amorphous InGaZnO4 (cooled at 270 K/ps), In atom (with a share of the trapped electrons; neighbours O at 2.10, 2.19, 2.19 and 2.20 Å; nearest metal In at 2.80 Å; 3.04 Å from the defect) at interstitial H (charge -1; as a hydroxyl; nearest metals Zn at 2.5 Å, In at 2.7 Å, Ga at 2.9 Å, In at 3.0 Å and In at 3.0 Å) by r²SCAN (remark: such values missed their lab check, which had only other elements; a learned potential made the glass; it may ionize in a larger cell; metals trap two of the electrons, and in HSE06 such forms are almost never as stable as charge +1) → C_Q (e²qQ/h) of ¹¹⁵In 257 MHz, EFG tensor asymmetry 0.69